Calculated properties

| Formula | Symmetry | Case | Functional | Density of states within about 0.4 eV of the Fermi level [states/eV per atom] | Energy relative to the unstrained cell [meV/atom] | Mean in-plane stress, positive in tension [GPa] |
|---|---|---|---|---|---|---|
| La2Pd4Ga3Al3 | P6/mmm | -1% equibiaxial strain in (10-10) | PBE | 0.445 | 2.384 | -2.037 |